Calculated properties

compound & space group & system & theory & remark & ε$_{eng}$ at peak tensile stress [%] \\
\hline
BaTiO3 & P4mm & tetragonal perovskite structure, in tension along [101], other stresses relaxed & PBEsol & not checked against measurements; in r2SCAN the structure is unstable, or nearly so, even before it's strained; the functionals may not fail in the same way; earlier instabilities weren't tested; the crystal gives way abruptly & 11.9 \\